{"compound": "inverse spinel Fe2NiO4", "space_group": "Imma, no. 74", "system": "(013) surface", "method": "r2SCAN+U", "surface energy [J/m²]": 1.6}
{"compound": "NaBi2FeO6", "space_group": "R3", "system": "(01-12) surface", "method": "r2SCAN+U", "remark": "may be polar", "surface energy [J/m²]": 0.7}
{"compound": "Al2InN3", "space_group": "P63mc, no. 186", "system": "(20-21) surface", "method": "r2SCAN", "remark": "may be polar", "surface energy [J/m²]": 1.8}
{"compound": "Co2GdGe2", "space_group": "I4/mmm, no. 139", "system": "(103) surface", "method": "r2SCAN", "surface energy [J/m²]": 1.3}
{"compound": "CSe2Y3", "space_group": "P-3m1, no. 164", "system": "(01-13) surface", "method": "r2SCAN+rVV10", "surface energy [J/m²]": 1.1}
{"compound": "CuS2Y", "space_group": "P63/mmc, no. 194", "system": "(0001) surface", "method": "r2SCAN", "surface energy [J/m²]": 0.2}
{"compound": "AlCu2InS3Se", "space_group": "P1, no. 1", "system": "(100) surface", "method": "r2SCAN", "surface energy [J/m²]": 0.5}
{"compound": "K4Ta3NbO12", "space_group": "R-3m", "system": "(10-14) surface", "method": "r2SCAN", "surface energy [J/m²]": 0.9}
{"compound": "Tl2ZnSnTe4", "space_group": "I-42m", "system": "(100) surface", "method": "r2SCAN+rVV10", "surface energy [J/m²]": 0.3}
{"compound": "Ag2I4Te", "space_group": "C2/m, no. 12", "system": "(22-1) surface", "method": "r2SCAN+rVV10", "surface energy [J/m²]": 0.1}
{"compound": "BFeTa", "space_group": "P-62m, no. 189", "system": "(21-31) surface", "method": "r2SCAN", "surface energy [J/m²]": 3.5}
{"compound": "SSe2TeZn4", "space_group": "I-42m, no. 121", "system": "(110) surface", "method": "r2SCAN", "surface energy [J/m²]": 0.4}
{"compound": "Bi2MgO6", "space_group": "P42/mnm, no. 136", "system": "(110) surface", "method": "r2SCAN", "remark": "may be polar", "surface energy [J/m²]": 1.1}
{"compound": "O3TaZn", "space_group": "P-31m, no. 162", "system": "(11-22) surface", "method": "r2SCAN", "surface energy [J/m²]": 0.7}
{"compound": "Sr2CeO4", "space_group": "Pbam", "system": "(111) surface", "method": "r2SCAN", "surface energy [J/m²]": 0.9}
{"compound": "spinel N4Sn3", "system": "(100) surface", "method": "r2SCAN", "surface energy [J/m²]": 1.9}